DFT results

Q: What does r2SCAN+rVV10 give for HCOOH adsorbed on α-cristobalite SiO2(101) with 4.9 Si-CH3 per nm² (intact molecule, surface coverage 0.61 nm^-2)?
A: The deformation energy of the surface is 0.03 eV, the deformation energy of the adsorbate is 0.02 eV, the interaction energy of the deformed adsorbate and surface is -0.53 eV, the nonlocal dispersion term of the adsorption energy is -0.16 eV, the zero-point energy change on adsorption is 0.04 eV and the highest harmonic wavenumber of the adsorbate is 3339 cm-1.

Q: What does PBE0-D3(BJ)//ωB97X-D3(BJ) give for the gas-phase dissociative electron attachment e⁻ + SnCl4(NH3) → SnCl3(NH3) + Cl⁻ (remark: not checked against measurements)?
A: The thermochemical threshold energy at 0 K is -0.20 eV.

Task: estimate the ωB97M-V//ωB97X-D3(BJ) result for the gas-phase dissociation InMe2(dmae)⁻ (rearranged) → InMe(dmae) + CH3⁻ (dmae: 2-dimethylaminoethoxo) (remark: not checked against measurements; the ion is at best metastable; a dipole-bound anion wouldn't show in this basis).
Answer: dissociation energy at 0 K 2.61 eV

Task: estimate the r2SCAN+rVV10 result for initially bare amorphous Al2O3, after adsorbing 5.4 HCl per nm² (1.11 nm² cell) (remark: a rebuilt layer, which a real surface needn't reach; one patch of a glass that a learned potential made).
Answer: mean Bader charge before the modification (surface O bonded to 1 H of the added atoms) -1.70 e, mean Bader charge after the modification (surface O bonded to 1 H of the added atoms) -1.51 e, mean length of the intact back bonds to Al before the modification (surface O bonded to 1 H of the added atoms) 1.710 Å and mean length of the intact back bonds to Al after the modification (surface O bonded to 1 H of the added atoms) 1.866 Å